At the r2SCAN, with independent particles level, monoclinic lanthanum cobalt iridium oxide (La2CoIrO6) (P2_1/c) shows a film's extinction coefficient k at 193 nm of 0.94, a film's refractive index n at 193 nm of 2.45 and a thickness for an optical density of 3 at 193 nm of 110 nm.
At the anisotropic Eliashberg theory in r2SCAN level, rhombohedral calcium titanium arsenide (CaTiAs2) (R-3m) shows a superconducting temperature by anisotropic Eliashberg theory in r2SCAN, with any correction for spin-orbit coupling of 0.0 K.
At the r2SCAN level, tetragonal potassium barium lanthanum fluoride (KBa2LaF8) (I4/mmm) shows a lattice thermal conductivity in its best direction at 300 K by the Boltzmann equation in r2SCAN of 4.12 W/(m K).
At the PBEsol level, Ta6Nb5Rh (Immm) (wavelength: 633, thickness: 10) shows a yellowness b* of 4, a chroma C* of 4, a share of sunlight that a flat surface absorbs of 31 %, a transmittance of daylight through a film 10 nm thick of 20 %, a width of the hyperbolic range of photon energy of 0.00 eV and a contrast of the reflectance between polarisations at 633 nm of 1 points.